Computed values

YCoAl2 (space group Cmcm), (001) surface, 7.0 Å film
functional: r2SCAN+rVV10+SOC
density of electronic states g(E) within roughly 0.2 eV on either side of the Fermi level: 0.516 states/eV per atom

NbNi2Sn, (110) film, about 11 Å thick
functional: PBEsol
density of electronic states g(E) within roughly 0.2 eV on either side of the Fermi level: 0.582 states/eV per atom

VRh5, (010)-cut slab, about 11 Å thick, with Ru for the outermost Rh
functional: PBEsol
density of electronic states g(E) within roughly 0.2 eV on either side of the Fermi level: 1.101 states/eV per atom

TiTaCN (space group R3m), (11-20) surface, 9.2 Å film
functional: BEEF-vdW
remark: doubtful
density of electronic states g(E) within roughly 0.2 eV on either side of the Fermi level: 0.330 states/eV per atom

YZrZn2 (space group P4/mmm, #123), (110) facet, 9.6 Å film
functional: LDA
density of electronic states g(E) within roughly 0.2 eV on either side of the Fermi level: 0.959 states/eV per atom

TaCoCuAl (space group P4mm, #99)
functional: r2SCAN
density of electronic states g(E) within roughly 0.2 eV on either side of the Fermi level: 0.575 states/eV per atom
Fermi velocity averaged over the Fermi surface: 3.787 10⁵ m/s

ScAl2 (space group P6/mmm, #191), (11-20) facet, 13.4 Å film
functional: LDA
density of electronic states g(E) within roughly 0.2 eV on either side of the Fermi level: 0.534 states/eV per atom

TaV2Fe3 (space group P4/mmm, #123)
functional: mBEEF
density of electronic states g(E) within roughly 0.2 eV on either side of the Fermi level: 0.604 states/eV per atom

B19 TiPt (space group Pmma, #51)
functional: r2SCAN
density of electronic states g(E) within roughly 0.2 eV on either side of the Fermi level: 0.860 states/eV per atom
Fermi velocity averaged over the Fermi surface: 3.774 10⁵ m/s

MgLaZn2In (space group I-4m2), (100) surface, 8.8 Å film
functional: rev-vdW-DF2
remark: doubtful
density of electronic states g(E) within roughly 0.2 eV on either side of the Fermi level: 0.687 states/eV per atom

Sr2IrGe (space group Amm2), (010) surface, 11.8 Å film
functional: BLYP
density of electronic states g(E) within roughly 0.2 eV on either side of the Fermi level: 0.703 states/eV per atom

Sr2Cu3O5 (space group Cmmm, #65)
functional: HSE06
density of electronic states g(E) within roughly 0.2 eV on either side of the Fermi level: 0.251 states/eV per atom

Hf3Se2 (space group I4/mmm, #139), two-dimensional structure, 3 layers
functional: optB88-vdW
density of electronic states g(E) within roughly 0.2 eV on either side of the Fermi level: 0.324 states/eV per atom

Ir3Ni (space group P4/mmm, #123), (110) facet, 5.7 Å film
functional: r2SCAN
density of electronic states g(E) within roughly 0.2 eV on either side of the Fermi level: 1.273 states/eV per atom

In4Sn5 (space group C2/m), (010) surface, 4.8 Å film
functional: HSE06
density of electronic states g(E) within roughly 0.2 eV on either side of the Fermi level: 0.365 states/eV per atom

ZrTaAlC (space group P6_3mc, #186), (10-10) facet, 10.9 Å film
functional: HSE06
density of electronic states g(E) within roughly 0.2 eV on either side of the Fermi level: 0.467 states/eV per atom